Simulation summary

We ran HSE06 on r2SCAN geometries on an O atom (bonded to 3 In and 1 Zn; 3.74 Å from the defect) at an O vacancy holding one H (charge +1; as H on metal; the missing O was bonded to 1 In and 3 Zn; nearest metals Zn at 1.9 Å, In at 1.9 Å, Zn at 2.1 Å, Zn at 2.6 Å and Zn at 3.3 Å) in amorphous In-Zn oxide (In:Zn = 1:1) (remark: such values missed their lab check; a learned potential made the glass) and found that its ¹⁷O QCC (C_Q) is -3.14 MHz. When an O atom (bonded to 1 In and 2 Ga; 2.59 Å from the defect) at interstitial H (charge +1; as a hydroxyl; nearest metals Zn at 2.3 Å, Ga at 2.4 Å, In at 2.5 Å, In at 2.8 Å and Zn at 3.0 Å) in amorphous InGaZnO4 (cooled at 3 K/ps) is calculated with DFT-r2SCAN (remark: such values missed their lab check; a learned potential made the glass; includes a lasting rearrangement of the glass), the ¹⁷O QCC (C_Q) is 5.78 MHz and the asymmetry η_Q of the quadrupole coupling tensor is 0.50. When an O atom (bonded to 1 In and 2 Ga; 3.95 Å from the defect) at interstitial H (charge -1; as a hydroxyl; nearest metals Zn at 2.5 Å, Ga at 2.6 Å, Zn at 2.6 Å, Zn at 2.6 Å and In at 2.7 Å) in In-Ga-Zn oxide (amorphous, 3:1:2 metal atomic ratio) is calculated with HSE06 on r2SCAN geometries (remark: such values missed their lab check; a learned potential made the glass; it may ionize in a larger cell; metals trap two of the electrons, and in HSE06 such forms are almost never as stable as charge +1; includes a lasting rearrangement of the glass), the ¹⁷O QCC (C_Q) is 6.42 MHz. When an O atom (bonded to 2 Ga and 1 Zn; 3.49 Å from the defect) at interstitial H (charge -1; as a hydroxyl; nearest metals Ga at 2.4 Å, Zn at 2.6 Å, Zn at 2.6 Å, In at 2.8 Å and Ga at 2.9 Å) in In-Ga-Zn oxide (amorphous, 2:2:1 metal atomic ratio) is calculated with LAK on r2SCAN geometries (remark: such values missed their lab check; a learned potential made the glass; it may ionize in a larger cell; metals trap two of the electrons, and in HSE06 such forms are almost never as stable as charge +1), the ¹⁷O QCC (C_Q) is -4.03 MHz. We ran DFT-r2SCAN on an O atom (bonded to 1 In and 2 Ga; 3.09 Å from the defect) at an O vacancy holding one H (charge +1; as H on metal; the missing O was bonded to 1 In and 2 Ga; nearest metals Ga at 1.8 Å, In at 2.0 Å, Ga at 2.7 Å, Ga at 3.0 Å and In at 3.2 Å) in indium gallium oxide (amorphous, 1 In per 1 Ga) (remark: such values missed their lab check; a learned potential made the glass) and found that its ¹⁷O QCC (C_Q) is 5.67 MHz and its asymmetry η_Q of the quadrupole coupling tensor is 0.56. We ran HSE06 on r2SCAN geometries on an O atom (bonded to 2 In, 1 Ga and 1 Zn; 3.17 Å from the defect) at interstitial H (charge +1; as a hydroxyl; nearest metals In at 2.5 Å, In at 2.7 Å, Zn at 2.8 Å, In at 2.9 Å and In at 3.0 Å) in amorphous In-Ga-Zn oxide (In:Ga:Zn = 5:1:3) (remark: such values missed their lab check; a learned potential made the glass) and found that its ¹⁷O QCC (C_Q) is 3.18 MHz. When an O atom (bonded to 2 In, 1 Ga and 1 Zn; 3.21 Å from the defect) at interstitial H (charge -1; as H on metal; nearest metals In at 1.9 Å, In at 2.0 Å, Zn at 3.1 Å, Zn at 3.3 Å and Zn at 3.5 Å) in amorphous In-Ga-Zn oxide (In:Ga:Zn = 2:1:2) is calculated with DFT-r2SCAN (remark: such values missed their lab check; a learned potential made the glass; usually not the lowest form at this charge; includes a lasting rearrangement of the glass), the ¹⁷O QCC (C_Q) is -1.78 MHz and the asymmetry η_Q of the quadrupole coupling tensor is 0.61. We ran HSE06 on r2SCAN geometries on an O atom (bonded to 1 In and 3 Zn; 3.95 Å from the defect) at interstitial H (charge -1; as a hydroxyl; nearest metals Zn at 2.4 Å, Zn at 2.5 Å, Ga at 2.5 Å, Ga at 2.8 Å and In at 3.2 Å) in In-Ga-Zn oxide (amorphous, 1:1:4 metal atomic ratio) (remark: such values missed their lab check; a learned potential made the glass; it may ionize in a larger cell; metals trap two of the electrons, and in HSE06 such forms are almost never as stable as charge +1; includes a lasting rearrangement of the glass) and found that its ¹⁷O QCC (C_Q) is -1.80 MHz. We ran HSE06 on r2SCAN geometries on an O atom (of a hydroxyl; neighbours Ga at 1.91 Å (which has 4 O), In at 2.22 Å (6 O), In at 2.27 Å (6 O); H at 0.994 Å; 0.99 Å from the defect) at interstitial H (charge +1; as a hydroxyl; nearest metals Ga at 2.3 Å, In at 2.6 Å, In at 2.8 Å, In at 3.0 Å and In at 3.0 Å) in indium gallium oxide (amorphous, 3 In per 1 Ga) (remark: such values missed their lab check; a learned potential made the glass) and found that its ¹⁷O QCC (C_Q) is -4.86 MHz and its asymmetry η_Q of the quadrupole coupling tensor is 0.40. When an O atom (bonded to 1 Ga and 3 Zn; 3.10 Å from the defect) at an O vacancy holding one H (charge +1; as H on metal; the missing O was bonded to 2 Ga and 1 Zn; nearest metals Ga at 1.7 Å, Zn at 2.9 Å, Ga at 3.0 Å, Zn at 3.4 Å and Zn at 3.4 Å) in amorphous Ga-Zn oxide (Ga:Zn = 1:2) is calculated with LAK on r2SCAN geometries (remark: such values missed their lab check; a learned potential made the glass), the ¹⁷O QCC (C_Q) is 2.59 MHz. We ran DFT-r2SCAN on an O atom (of a hydroxyl; neighbours Zn at 1.98 Å (which has 4 O), Zn at 2.04 Å (4 O); H at 0.968 Å; 0.97 Å from the defect) at an O vacancy holding two H (charge +2; as one H on metal and a hydroxyl; the missing O was bonded to 2 Ga and 1 Zn; nearest metals Ga at 1.4 Å, Zn at 1.9 Å, Ga at 2.3 Å, Zn at 3.6 Å and Zn at 3.6 Å) in gallium zinc oxide (amorphous, 1 Ga per 5 Zn) (remark: such values missed their lab check; a learned potential made the glass; includes a lasting rearrangement of the glass) and found that its ¹⁷O QCC (C_Q) is -6.12 MHz and its asymmetry η_Q of the quadrupole coupling tensor is 0.37. When an O atom (bonded to 1 In and 2 Ga; 3.89 Å from the defect) at an O vacancy (charge +2; the missing O was bonded to 2 Ga and 1 Zn; nearest metals Zn at 2.0 Å, Ga at 2.2 Å, Ga at 2.3 Å, Ga at 2.5 Å and Ga at 3.3 Å) in In-Ga-Zn oxide (amorphous, 2:1:1 metal atomic ratio) is calculated with LAK on r2SCAN geometries (remark: such values missed their lab check; a learned potential made the glass; the sign means little, as η is near 1), the ¹⁷O QCC (C_Q) is 4.56 MHz. When an O atom (bonded to 3 Ga; 3.75 Å from the defect) at interstitial H (charge +1; as a hydroxyl; nearest metals Ga at 2.5 Å, Ga at 2.5 Å, Ga at 2.7 Å, Ga at 2.7 Å and Ga at 2.8 Å) in amorphous In-Ga-Zn oxide (In:Ga:Zn = 1:4:1) is calculated with LAK on r2SCAN geometries (remark: such values missed their lab check; a learned potential made the glass), the ¹⁷O QCC (C_Q) is 4.38 MHz. We ran DFT-r2SCAN on an O atom (bonded to 2 In, 1 Ga and 1 Zn; 3.18 Å from the defect) at interstitial H (charge -1; as H on metal; nearest metals In at 1.7 Å, Ga at 2.6 Å, Zn at 2.7 Å, Ga at 2.8 Å and Zn at 3.1 Å) in In-Ga-Zn oxide (amorphous, 2:1:3 metal atomic ratio) (remark: such values missed their lab check; a learned potential made the glass; usually not the lowest form at this charge; includes a lasting rearrangement of the glass) and found that its ¹⁷O QCC (C_Q) is -2.48 MHz and its asymmetry η_Q of the quadrupole coupling tensor is 0.80. We ran DFT-r2SCAN on an O atom (bonded to 1 In and 2 Ga; 3.92 Å from the defect) at an O vacancy holding one H (charge +1; as H on metal; the missing O was bonded to 1 Ga and 3 Zn; nearest metals Ga at 1.7 Å, Zn at 2.1 Å, Zn at 2.1 Å, Zn at 2.3 Å and Ga at 3.0 Å) in In-Ga-Zn oxide (amorphous, 1:3:2 metal atomic ratio) (remark: such values missed their lab check; a learned potential made the glass) and found that its ¹⁷O QCC (C_Q) is 5.58 MHz and its asymmetry η_Q of the quadrupole coupling tensor is 0.44. We ran LAK on r2SCAN geometries on an O atom (bonded to 3 In; to 3 In and 1 Zn without the defect; 2.50 Å from the defect) at an O vacancy holding two H (charge +2; as one H on metal and a hydroxyl; the missing O was bonded to 1 In, 1 Ga and 2 Zn; nearest metals Ga at 1.8 Å, Zn at 2.1 Å, In at 2.5 Å, Zn at 2.9 Å and Zn at 3.5 Å) in In-Ga-Zn oxide (amorphous, 4:2:3 metal atomic ratio) (remark: such values missed their lab check; a learned potential made the glass) and found that its ¹⁷O QCC (C_Q) is 4.00 MHz. We ran r2SCAN with semicore states on an O atom (bonded to 3 Ga at 1.86 to 1.91 Å) (the lower in coupling of 2 such) in gallium zinc oxide (amorphous, 2 Ga per 1 Zn) (defect-free, melt-quenched sample 2) (remark: such values missed their lab check; a learned potential made the glass) and found that its ¹⁷O QCC (C_Q) is 5.30 MHz. When an O atom (bonded to 1 In and 2 Ga at 1.86 to 2.28 Å) in In-Ga-Zn oxide (amorphous, 3:1:1 metal atomic ratio) (defect-free, melt-quenched sample 1) is calculated with DFT-r2SCAN (remark: such values missed their lab check; a learned potential made the glass), the ¹⁷O QCC (C_Q) is 5.23 MHz and the asymmetry η_Q of the quadrupole coupling tensor is 0.26. We ran r2SCAN with semicore states on an O atom (bonded to 2 Ga and 1 Zn at 1.85 to 1.95 Å) (the lower in coupling of 2 such) in gallium zinc oxide (amorphous, 1 Ga per 1 Zn) (defect-free, melt-quenched sample 1) (remark: such values missed their lab check; a learned potential made the glass) and found that its ¹⁷O QCC (C_Q) is -3.08 MHz. When an O atom (bonded to 1 In and 2 Ga at 1.84 to 2.22 Å) in In-Ga-Zn oxide (amorphous, 2:3:1 metal atomic ratio) (defect-free, melt-quenched sample 2) is calculated with DFT-r2SCAN (remark: such values missed their lab check; a learned potential made the glass), the ¹⁷O QCC (C_Q) is 5.57 MHz and the asymmetry η_Q of the quadrupole coupling tensor is 0.89. When an O atom (bonded to 3 In at 1.99 to 2.08 Å) in indium zinc oxide (amorphous, 5 In per 1 Zn) (defect-free, melt-quenched sample 1) is calculated with r2SCAN with semicore states (remark: such values missed their lab check; a learned potential made the glass), the ¹⁷O QCC (C_Q) is 5.13 MHz. When an O atom (bonded to 1 In and 2 Ga at 1.83 to 2.28 Å) in indium gallium oxide (amorphous, 1 In per 2 Ga) (defect-free, melt-quenched sample 2) is calculated with HSE06 on r2SCAN geometries (remark: such values missed their lab check; a learned potential made the glass), the ¹⁷O QCC (C_Q) is -5.46 MHz. When an O atom (bonded to 3 Ga; to 3 Ga and 1 Zn without the defect; 3.59 Å from the defect) at an O vacancy holding two H (charge +2; as one H on metal and a hydroxyl; the missing O was bonded to 2 In, 1 Ga and 1 Zn; nearest metals Zn at 2.0 Å, Ga at 2.1 Å, In at 2.5 Å, In at 2.9 Å and Ga at 3.2 Å) in amorphous In-Ga-Zn oxide (In:Ga:Zn = 1:2:1) is calculated with HSE06 on r2SCAN geometries (remark: such values missed their lab check; a learned potential made the glass), the ¹⁷O QCC (C_Q) is 3.90 MHz. When an O atom (bonded to 1 In and 3 Zn; 3.88 Å from the defect) at an O vacancy holding one H (charge +1; as H on metal; the missing O was bonded to 4 In; nearest metals In at 1.9 Å, In at 2.2 Å, In at 2.5 Å, Zn at 2.9 Å and In at 2.9 Å) in amorphous In-Zn oxide (In:Zn = 1:2) is calculated with DFT-r2SCAN (remark: such values missed their lab check; a learned potential made the glass), the ¹⁷O QCC (C_Q) is 3.35 MHz and the asymmetry η_Q of the quadrupole coupling tensor is 0.67.